{"formula": "amorphous InGaZnO4 (cooled at 270 K/ps)", "case": "O atom (neighbours Ga at 1.85 Å (which has 4 O), Zn at 1.92 Å (4 O), In at 2.09 Å (4 O); 2.61 Å from the defect) at an O vacancy (charge +1; the missing O was bonded to 2 In and 2 Zn; nearest metals Zn at 1.9 Å, In at 2.2 Å, In at 2.3 Å, Zn at 2.5 Å and Zn at 3.2 Å)", "xc": "r2SCAN", "remark": "not checked against measurements; a learned potential made the glass; this form is never the stable one in HSE06", "Fermi contact coupling A_iso of ¹⁷O [MHz]": -85.0, "¹⁷O hyperfine principal value (smallest in magnitude) [MHz]": -78.0, "intermediate-magnitude principal value of the ¹⁷O hyperfine tensor [MHz]": -78.0, "¹⁷O HFC tensor principal value of greatest magnitude [MHz]": -100}